PBEsol gives H at the Σ3 (110) twist grain boundary in bcc Mo (1.19 solute atoms per nm²) (remark: the same calculation in r2SCAN missed its lab check) a segregation energy at the most stable site, relative to the most stable site in bulk Mo (negative = bound) of -0.59 eV.